First-principles data

LDA on r2SCAN+rVV10 geometries run on a free-standing (112) film of 8 cation layers cut from tetragonal (P42/nmc) HfO2, indexed on a 3.6 × 3.6 × 5.2 Å cell, with 1 HCl taken up on each face per 36 Å² cell (remark: not checked against measurements; it may have no barrier to the lower form; only metastable) finished: surface energy per unit area (mean of both faces, relative to the crystal and free HCl at 0 K) = 0.69 J m⁻², relative energy ΔE taking the bulk m-phase (P21/c) and isolated HCl at 0 K as zero = 311.7 meV per cation, average adsorption energy E_ads per HCl molecule, referenced to the clean slab (negative if favourable) = -2.764 eV
one-shot HSE06 on r2SCAN+rVV10 orbitals and geometries run on slab model of the monoclinic ZrO2 (011) surface (P21/c, free-standing, 8 cation layers), with 3 NH3 taken up on each face per 38 Å² cell (remark: not checked against measurements) finished: surface energy per unit area (mean of both faces, relative to the crystal and free NH3 at 0 K) = 0.41 J m⁻², relative energy ΔE taking the bulk m-phase (P21/c) and isolated NH3 at 0 K as zero = 120.7 meV per cation, average adsorption energy E_ads per NH3 molecule, referenced to the clean slab (negative if favourable) = -0.851 eV
one-shot HSE06 on r2SCAN+rVV10 orbitals and geometries run on free-standing (100) slab of polar orthorhombic (Pca21) Hf0.5Zr0.5O2 with 6 cation layers, polar axis c, Hf and Zr in alternate planes, with 1 HF taken up on each face per 26 Å² cell (remark: not checked against measurements) finished: surface energy per unit area (mean of both faces, relative to the crystal and free HF at 0 K) = 0.09 J m⁻², relative energy ΔE taking the bulk m-phase (P21/c) and isolated HF at 0 K as zero = 89.1 meV per cation, polymorph energy of the bulk from which the slab was cut, measured from the monoclinic (P21/c) bulk = 66.1 meV per cation, average adsorption energy E_ads per HF molecule, referenced to the clean slab (negative if favourable) = -2.172 eV